orthorhombic Ca6Cu2AuBi3 (Immm, No. 71) | r²SCAN | volume 27 Å³/atom